[PBEsol on HSE06 geometries] hexagonal La₂O₃ (space group P3̄m1), Fe at the La position, charge +1, spin 3, about Cs symmetry, nucleus: O with 1 Fe at 1.92 Å and 3 La at 2.37 Å, 1.92 Å from the atom with the most spin (remark: not a gapped ground state in this method): ¹⁷O hyperfine coupling (Axx + Ayy + Azz)/3 = -8.64 MHz, anisotropic ¹⁷O hyperfine coupling constant b (A∥ = a + 2b) = -2.12 MHz, oxygen-17 quadrupole coupling constant (QCC) = -2.17 MHz, N↑ − N↓ in the atom's Voronoi cell = 0.229 electrons
[r2SCAN on HSE06 geometries] monoclinic HfO₂ (space group P2₁/c), Sn–Ti defect pair (Sn_Hf–Ti_Hf), charge -1, spin 1/2, about C1 symmetry, nucleus: O with 3 Hf at 2.11 to 2.22 Å and 1 Ti at 2.19 Å, 2.19 Å from the atom with the most spin (remark: in a test radical the isotropic part was over 25% off the all-electron value): ¹⁷O hyperfine coupling (Axx + Ayy + Azz)/3 = -0.48 MHz, anisotropic ¹⁷O hyperfine coupling constant b (A∥ = a + 2b) = -2.06 MHz
[harmonic transition-state theory on optB88-vdW//rev-vdW-DF2] reaction cyclo[CCHCHCHCHCH]* → cyclo[CCCHCHCHCH]* + H* on Ru/Si-terminated CsCl-type RuSi(110) precovered with 12.3 Si per nm², slab cell with a surface area of 0.97 nm² (remark: the same calculation in rev-vdW-DF2 missed its lab check on clean surfaces' barriers; the surface itself rearranges; the barrier may be too high, as the path starts above the reactants' lowest state): log10(k1/s⁻¹), forward step, T = 200 °C = 2.9, log10(k1/s⁻¹), forward step, T = 300 °C = 4.6, log10(k1/s⁻¹), forward step, T = 400 °C = 5.8
[HSE06] diamond cubic Si (space group Fd3̄m), Se–Zn defect pair (Se_Si–Zn_Si), charge +1, spin 1/2, about Cs symmetry, nucleus: Si with 3 Si at 2.32 to 2.35 Å and 1 Zn at 2.40 Å, with the most spin, mean of 2 alike (remark: probably depends on the cell's size; the isotropic part lacks core polarization): A_iso(²⁹Si) = -51.2 MHz, ²⁹Si anisotropic hyperfine parameter b (with A∥ = a + 2b) = -21.3 MHz
[r²SCAN] AlTi₂N (space group P6₃/mmc), Cl trapped at a vacancy of Ti, Cl with 3 Ti neighbors, one Al vacates its site to form the antisite Al_Ti: energy quantum of the softest of the three localised chlorine vibrations with the host held fixed = 29 meV, Cl LVM energy (middle of 3 modes, fixed host) = 31 meV, energy of the highest of the three local vibrational modes of Cl in a frozen host lattice = 36 meV
[r²SCAN] amorphous In-Ga oxide (In:Ga = 3:1), O vacancy (charge 0) (remark: not checked against measurements; a learned potential made the glass; with the core hole its sign may differ; some sites may ionize in a larger cell; some sites aren't minima in HSE06; some sites include a lasting rearrangement of the glass): O 1s core-level shift ΔEB in the initial-state approximation, averaged over all O within 4 Å of the defect and referenced to those atoms without the defect (mean value for 28 sites) = 0.02 eV, minimum over 28 defect sites of the mean initial-state O 1s core-level binding-energy shift of O atoms within 4 Å of the defect, relative to the same atoms without the defect = -0.21 eV, initial-state O 1s core-electron binding energy shift (ΔCEBE) from the same atoms in the defect-free host, averaged over O within 4 Å of the defect, maximum of 28 sites sampled = 0.19 eV, 1σ dispersion of the initial-state O 1s binding energy shift among 28 sites, averaged per site over O within 4 Å of the defect, relative to the same atoms without the defect = 0.08 eV
[r2SCAN+rVV10] reconstructed C54 TiSi₂(001) slab with 3.8 S per nm² adsorbed, removal of one surface atom as Ti(g), 1.57 nm² slab cell (remark: not checked against measurements; a rebuilt layer, which a real surface needn't reach; an upper bound): lowest removal energy found among the sites, with any ligands supplied by the surface = 6.38 eV
[PBEsol on r2SCAN+rVV10 geometries] 8-formula-unit perovskite SrZrO₃ cell containing 1 In and 1 Ta in place of Zr atoms, most stable configuration found, fully relaxed, P1̄ symmetry, pseudocubic a ≤ b ≤ c (remark: not checked against measurements): avg. Ta Born effective charge (BEC, aa component) = 7.15 e, average Born effective charge of Ta along the b axis = 7.08 e, mean Born effective charge Z*cc of Ta = 6.55 e, avg. In Born effective charge (BEC, aa component) = 3.74 e, average Born effective charge of In along the b axis = 3.77 e, mean Born effective charge Z*cc of In = 3.94 e